When RbSeBr3 [P1] is calculated with r²SCAN+rVV10, the electron effective mass for density of states calculations is 3.6 m₀, the effective density of states in the conduction band at 300 K is 1.7e+20 per cm³, the ΔE to next CB is 0.44 eV, the hole effective mass m_h* is 5.5 m₀, the hole DOS effective mass is 6.5 m₀ and the effective valence band density of states (300 K) is 4.2e+20 per cm³. When C12H20AuF6N4Sb [P-1] is calculated with r²SCAN+rVV10 shifted to the HSE06 gap, the n(0) is 1.66, the electronic part of the relative permittivity (ε_el) is 2.74, the index of refraction n for 589 nm light is 1.68, the optical birefringence (λ → ∞) is 0.194, the birefringence (λ = 589 nm) is 0.216 and the ν_d is 34.